Hf4InGa (space group P4/mcc), neutral In interstitial, 24-atom cell, from the pure elements by hybrid DFT (HSE06) (remark: doubtful: it includes the strain energy of another functional's geometry) → defect formation energy 3.62 eV
Pt3AgZn2 (space group P4/mmm), neutral Ag-on-Pt antisite (next to 4 Pt and 8 Zn), 24-atom cell, from the pure elements by PET-OMat-S (machine-learned potential) → defect formation energy 0.74 eV
La2 P4 Pt3 Ru1 (space group P$\bar{4}$m2), neutral P self-interstitial (P$_\text{i}$), 30-atom cell, from the pure elements by r2SCAN+SOC (remark: doubtful: it includes the strain energy of another functional's geometry) → defect formation energy 1.65 eV
Sn4AsTe2S (space group P2/m), neutral Sn vacancy (next to 1 As, 2 S and 3 Te), 32-atom cell, from the pure elements by DFT (r2SCAN) → defect formation energy 0.39 eV
Ba1 Ca4 Zn1 (space group P4/mmm), neutral interstitial B (B$_\text{i}$), 24-atom cell, from the pure elements by hybrid DFT (HSE06) (remark: doubtful: it includes the strain energy of another functional's geometry) → defect formation energy 1.17 eV
C2 Ti1 W1 (space group Pmm2), neutral C vacancy (V$_\text{C}$) (next to 4 Ti and 2 W), 32-atom cell, from the pure elements by hybrid DFT (HSE06) (remark: doubtful: it includes the strain energy of another functional's geometry) → defect formation energy 0.32 eV
FeCo4Al5 (space group P4/mmm), neutral Al vacancy (site 2 of 3), 40-atom cell, from the pure elements by MACE-MPA-0 (machine-learned potential) → defect formation energy 3.07 eV
In5Ga3Te8 (space group I4/mmm), neutral In vacancy (site 2 of 2), 32-atom cell, from the pure elements by DFT (PBEsol) → defect formation energy 0.71 eV
Mn4FeGe3 (space group P-31m), neutral Mn interstitial, 32-atom cell, from the pure elements by DFT (PBEsol) (remark: doubtful) → defect formation energy 0.34 eV
As6 Ga7 Sb1 (space group Cm), neutral Ga vacancy (V$_\text{Ga}$) (site 2 of 7), 42-atom cell, from the pure elements by DFT (PBEsol) → defect formation energy 2.95 eV
Al3 Ga2 In3 P8 (space group Pm), neutral P vacancy (V$_\text{P}$) (site 4 of 8), 32-atom cell, from the pure elements by DFT (r2SCAN) (remark: doubtful) → defect formation energy 2.84 eV
Nb3Ru5B2 (space group P4/mbm), neutral O interstitial, 40-atom cell, from the pure elements by BEEF-vdW (remark: doubtful: it includes the strain energy of another functional's geometry) → defect formation energy -0.27 eV
Bi1 Sc5 Si2 (space group Fmmm), neutral Bi vacancy (V$_\text{Bi}$), 32-atom cell, from the pure elements by DFT (PBEsol) → defect formation energy 3.71 eV
Ti5Si (space group R32), neutral Si vacancy, 24-atom cell, Ti-rich by DFT (r2SCAN) → defect formation energy 2.52 eV
C4 Ta3 Zr1 (space group R$\bar{3}$m), neutral interstitial O (O$_\text{i}$), 32-atom cell, from the pure elements by DFT-LDA (remark: doubtful: it includes the strain energy of another functional's geometry) → defect formation energy 0.35 eV
La2YIn3Te6 (space group C2/m), neutral Te-on-In antisite (site 1 of 2), 36-atom cell, from the pure elements by DFT (PBEsol) → defect formation energy 0.98 eV